| crystal | space group | case | theory | result |
|---|---|---|---|---|
| K2Cd3SnP4 | Cm | (010) surface, 8.6 Å film | DFT-r2SCAN | E_surf 0.5 J/m² |
| Zn2Ti3O | P4_132 | (001)-oriented surface, 6.7 Å film | DFT-HSE06 | electronic density of states near the Fermi level (within about 0.2 eV) 0.444 states/eV per atom |
| Pd4Hf3 | R-3 | neutral antisite Hf on the Pd sublattice (14-fold site), 28-atom cell | DFT-r2SCAN | electronic density of states near the Fermi level (within about 0.4 eV) 0.741 states/eV per atom |
| Ni2Pd2CoFe5 | P4/mmm | - | MACE-MPA-0 (machine-learned potential) | bulk elastic modulus 160 GPa |